transition-state theory on r2SCAN+rVV10 predicts that the etch step (*Si)GeCl3 + HCl(g) → *SiH + GeCl4(g) (HCl breaking the last Ge-Si back bond; once the site has reacted with 2 Cl2; Ge in place of the reacting Si atom) on mono-Cl-terminated Si(100)-(2×1) (one Cl bonded to each dimer atom) (1.18 nm² cell) (remark: this method missed its lab check on barriers; includes the strain of a crowded layer) has a log10 of the rate of crossing the barrier in s⁻¹ (from the gas at 1 Torr, per free site, 25 °C) of 2.6, a log10 of the rate of crossing the barrier in s⁻¹ (from the gas at 1 Torr, per free site, 250 °C) of 3.2, a log10 of the rate of crossing the barrier in s⁻¹ (from the gas at 1 Torr, per free site, 600 °C) of 3.7, a log10 of the rate constant of crossing the barrier in s⁻¹ (from an intermediate, 25 °C) of 1.3, a log10 of the rate constant of crossing the barrier in s⁻¹ (from an intermediate, 250 °C) of 5.4 and a log10 of the rate constant of crossing the barrier in s⁻¹ (from an intermediate, 600 °C) of 7.5.

transition-state theory on RPBE//r2SCAN+rVV10 predicts that the reaction SiH3CH3(g) → SiH2CH3* + H* (dissociative adsorption; SiH2CH3 goes to the Ge atom and H to the Si atom) at the two atoms of one dimer (bare Si and bare Ge) on clean, fully strained Si₀.₇₅Ge₀.₂₅(001)-2×1, lattice-matched in plane to Si (strain −1.0%) (2.36 nm² cell) (remark: r2SCAN+rVV10 missed its lab check on barriers; one random arrangement of the alloy) has a log10 of the rate of crossing the barrier in s⁻¹ (from the gas at 1 Torr, per free site, 400 °C) of -2.0, a log10 of the rate of crossing the barrier in s⁻¹ (from the gas at 1 Torr, per free site, 600 °C) of -1.0, a log10 of the rate of crossing the barrier in s⁻¹ (from the gas at 1 Torr, per free site, 800 °C) of -0.3 and a log10 of the rate of crossing the barrier in s⁻¹ (from the gas at 1 Torr, per free site, 1000 °C) of 0.2.

transition-state theory on HSE06-D3(BJ)//r2SCAN+rVV10 with a CCSD(T) cluster correction predicts that the etch step (*O)SiF3 + HF(g) → *OH + SiF4(g) (HF breaking the last Si-O back bond, with a neighbouring group of the surface as the proton's relay; once the site has reacted with 2 HF) on amorphous SiO₂ with a free OH density of 1.4 nm⁻² (at the Si that starts bonded to F at 1.56, F at 1.57, F at 1.58 and O at 1.59 Å, whose 1.59 Å bond breaks, 1.45 nm² cell) (remark: r2SCAN+rVV10 missed its lab check on barriers; a lower path may exist; one patch of a glass that a learned potential made; one site of one small amorphous model; the surface is metastable, as it has a lower form) has a log10 of the rate of crossing the barrier in s⁻¹ (from the gas at 1 Torr, per free site, 25 °C) of -27.1, a log10 of the rate of crossing the barrier in s⁻¹ (from the gas at 1 Torr, per free site, 250 °C) of -14.5, a log10 of the rate of crossing the barrier in s⁻¹ (from the gas at 1 Torr, per free site, 600 °C) of -7.8, a log10 of the rate constant of crossing the barrier in s⁻¹ (from the adsorbed state, 25 °C) of -23.1, a log10 of the rate constant of crossing the barrier in s⁻¹ (from the adsorbed state, 250 °C) of -8.1 and a log10 of the rate constant of crossing the barrier in s⁻¹ (from the adsorbed state, 600 °C) of -0.1.

transition-state theory on rev-vdW-DF2//r2SCAN+rVV10 predicts that the reaction Si2H6(g) → Si2H5* + H* (dissociative adsorption) at the two atoms of one dimer (bare Si and bare Si) on clean Si(001)-2×1 with a single Sn atom immediately beneath the site (2.36 nm² cell) (remark: r2SCAN+rVV10 missed its lab check on barriers) has a log10 of the rate of crossing the barrier in s⁻¹ (from the gas at 1 Torr, per free site, 400 °C) of 3.3, a log10 of the rate of crossing the barrier in s⁻¹ (from the gas at 1 Torr, per free site, 600 °C) of 2.9, a log10 of the rate of crossing the barrier in s⁻¹ (from the gas at 1 Torr, per free site, 800 °C) of 2.8, a log10 of the rate of crossing the barrier in s⁻¹ (from the gas at 1 Torr, per free site, 1000 °C) of 2.7, a log10 of the rate constant of crossing the barrier in s⁻¹ (from the adsorbed state, 400 °C) of 10.3 and a log10 of the rate constant of crossing the barrier in s⁻¹ (from the adsorbed state, 600 °C) of 10.8.

transition-state theory on r2SCAN+rVV10 predicts that the etch step F2(g) → F (on a further Ge and a further Si) + F (on the site's own Si), with the surface's Ge-Si parted (the first reaction of F2 near the Si-Ge dimer bond of (*Ge)2(*GeF)SiF) on Si₀.₅Ge₀.₅(100) (2×1) reconstruction with one F on each atom of the dimers (at a site where one Ge atom starts bonded to F at 1.74, Si at 2.40, Si at 2.41, Si at 2.46 Å, 1.22 nm² cell) (remark: this method missed its lab check on barriers; another bond may react more easily; one random arrangement of the alloy; the saddle may be that of another motion) has a log10 of the rate of crossing the barrier in s⁻¹ (from the gas at 1 Torr, per free site, 250 °C) of 4.7 and a log10 of the rate of crossing the barrier in s⁻¹ (from the gas at 1 Torr, per free site, 600 °C) of 4.5.

transition-state theory on RPBE//r2SCAN+rVV10 predicts that the etch step (*N)2(*NH)SiF + H2S(g) → (*N)2SiF(SH)···*NH2 (H2S adding across the Si-N back bond (to *NH)) on β-Si3N4(0001) with 6.0 NH2 and 6.0 NH per nm² (1.50 nm² cell) (remark: r2SCAN+rVV10 missed its lab check on barriers) has a log10 of the rate of crossing the barrier in s⁻¹ (from the gas at 1 Torr, per free site, 25 °C) of -28.5, a log10 of the rate of crossing the barrier in s⁻¹ (from the gas at 1 Torr, per free site, 250 °C) of -15.6 and a log10 of the rate of crossing the barrier in s⁻¹ (from the gas at 1 Torr, per free site, 600 °C) of -8.7.

transition-state theory on HSE06-D3(BJ)//r2SCAN+rVV10 gives the ligand transfer F* + AlCl(CH3)2 → Cl* + AlF(CH3)2, which hands Cl to a top Al atom (originally bonded to 3 O and 3 F; already with 2 Cl in place of as many F) on fluorinated α-Al2O3(0001), with 15.3 F per nm² (1.37 nm² cell) (remark: r2SCAN+rVV10 missed its lab check on barriers; a lower path may exist; a surface atom is also pulled from its site; the products lie above the transition state) a log10 of the rate of crossing the barrier in s⁻¹ (from the gas at 1 Torr, per free site, 150 °C) of -14.2, a log10 of the rate of crossing the barrier in s⁻¹ (from the gas at 1 Torr, per free site, 250 °C) of -11.4, a log10 of the rate of crossing the barrier in s⁻¹ (from the gas at 1 Torr, per free site, 350 °C) of -9.6, a log10 of the rate constant of crossing the barrier in s⁻¹ (from the adsorbed state, 150 °C) of -7.3, a log10 of the rate constant of crossing the barrier in s⁻¹ (from the adsorbed state, 250 °C) of -3.6 and a log10 of the rate constant of crossing the barrier in s⁻¹ (from the adsorbed state, 350 °C) of -1.1.

transition-state theory on RPBE//r2SCAN+rVV10 gives the reaction PH3(g) → PH2* + H* (dissociative adsorption) at the two atoms of one dimer (bare Si and bare Si) on clean Si(001)-2×1 with a single P atom immediately beneath the site (2.36 nm² cell) (remark: r2SCAN+rVV10 missed its lab check on barriers) a log10 of the rate of crossing the barrier in s⁻¹ (from the gas at 1 Torr, per free site, 400 °C) of 1.6, a log10 of the rate of crossing the barrier in s⁻¹ (from the gas at 1 Torr, per free site, 600 °C) of 1.7, a log10 of the rate of crossing the barrier in s⁻¹ (from the gas at 1 Torr, per free site, 800 °C) of 1.9 and a log10 of the rate of crossing the barrier in s⁻¹ (from the gas at 1 Torr, per free site, 1000 °C) of 2.0.

transition-state theory on RPBE//r2SCAN+rVV10 predicts that the etch step CH3F(g) → CH3 (on 1 O) + F (on 1 Ti) (CH3F breaking its C-F bond) on unmodified anatase TiO₂(101) (1.16 nm² cell) (remark: not checked against measurements) has a log10 of the rate of crossing the barrier in s⁻¹ (from the gas at 1 Torr, per free site, 25 °C) of -29.0, a log10 of the rate of crossing the barrier in s⁻¹ (from the gas at 1 Torr, per free site, 250 °C) of -15.9 and a log10 of the rate of crossing the barrier in s⁻¹ (from the gas at 1 Torr, per free site, 600 °C) of -8.7.